Crystal & Space group & Case & Theory & Remark & Result \\
\hline
GaN (gallium mononitride) & - & Mn substitutional on Ga, charge 0, spin 2, about C3v symmetry, nucleus: N with 3 Ga at 1.92 to 1.96 Å and 1 Mn at 2.00 Å, 2.0 Å from the atom with the most spin, mean of 3 alike & r²SCAN on HSE06 geometries & in a test radical the isotropic part was over 25% off the all-electron value & isotropic part of the nitrogen-14 hyperfine tensor 3.80 MHz; nitrogen-14 anisotropic hyperfine parameter (A∥ − a)/2 -0.74 MHz \\
beta-Si3N4 & P63/m & Mn on Si's site, charge -1, spin 2, about Cs symmetry, nucleus: N with 2 Si at 1.69 Å and 1 Mn at 1.89 Å, 1.89 Å from the atom with the most spin & HSE06 & - & isotropic part of the nitrogen-14 hyperfine tensor -0.73 MHz; nitrogen-14 anisotropic hyperfine parameter (A∥ − a)/2 0.97 MHz; ¹⁴N nuclear quadrupole coupling constant -1.80 MHz; quadrupole asymmetry parameter 0.26; Voronoi atomic spin population ρ 0.050 electrons; PAW-sphere s spin population of the atom -0.001 electrons \\